DFT results

PtPd2Cu(110) slab [Cmcm, #63], 10.8 Å film
functional: DFT-r2SCAN
electron work function: 4.97 eV

Cs2PdTeO6 [P-3m1], neutral Cs vacancy, 30-atom cell
functional: r2SCAN+rVV10
calculated largest energy gap near the Fermi level: 2.312 eV
calculated HOMO-LUMO energy gap ΔEHL: 0.000 eV

BSi2P(110) slab [I-42d, #122], 5.3 Å film
functional: DFT-r2SCAN
electron work function: 4.81 eV

Y3Sc2InN6 [P4mm, #99], neutral Sc on the Y site (Sc(Y)) (site 1 of 3), 48-atom cell, from the pure elements
functional: DFT-PBEsol
E_f: -0.35 eV

TiV2Ir [P4_2/mmc, #131], neutral vanadium on the Ir site, 32-atom cell, from the pure elements
functional: r2SCAN+SOC
E_f: 2.60 eV

Ta3VN4 [P-6m2, #187]
functional: DFT-r2SCAN
cell volume per atom: 10.3 Å3/atom

Sc2Te3 [Fddd], (001) surface, 6.1 Å film
functional: DFT-HSE06
calculated band gap: 1.44 eV

Ba3ZrCr2O9 [P-3m1], neutral H interstitial, 30-atom cell
functional: DFT-r2SCAN
density of states N(E) averaged over approximately EF ± 0.4 eV: 0.304 states/eV per atom
spin polarization ratio near the Fermi energy: 99.98 %
total magnetic moment per cell: 9 μB
largest local spin magnetic moment μ_spin: 2.099 μB

Zr4GaN3 [P6_3/mmc, #194]
functional: r2SCAN+rVV10
density of states N(E) averaged over approximately EF ± 0.4 eV: 0.259 states/eV per atom

Pt2Zn3Sn2 [P6_3/mmc, #194], In-for-Zn substitution (In(Zn)) (9-fold site), 1 in 18
functional: optB88-vdW
remark: doubtful: it includes the strain energy of another functional's geometry
substitution energy: 0.48 eV

Mg4Pd2GaAl [P-6m2, #187], In-for-Pd substitution (In(Pd)) (next to 3 Al and 8 Mg), 1 in 8
functional: DFT-HSE06
remark: doubtful
substitution energy: 2.32 eV

La2AsSb [R-3m], P substituting for As, 1 in 7
functional: DFT-r2SCAN
remark: doubtful: the average over energy may be far from the value at the Fermi level itself, and can even change the other way
density of states N(E) averaged over approximately EF ± 0.4 eV: 0.125 states/eV per atom

BaPbCa2SbBiS [I4mm, #107]
functional: DFT-HSE06
ΔHf: -1.11 eV/atom

RuCu3Al6 [P3m1], neutral Cu interstitial, 40-atom cell
functional: OFR2
density of states N(E) averaged over approximately EF ± 0.4 eV: 0.205 states/eV per atom

Ca4MgAu [F-43m], Ag substituting for Mg, 1 in 4
functional: DFT-PBEsol
substitution energy: -0.21 eV

Cd8S5SeTe2 [Pmm2, #25], neutral Cd vacancy (V(Cd)) (site 1 of 6), 32-atom cell
functional: DFT-PBEsol
remark: doubtful: the moment doesn't fit the electron count, so bands are partly filled on this k-mesh
total magnetic moment per cell: 0.727 μB
largest local spin magnetic moment μ_spin: 0.155 μB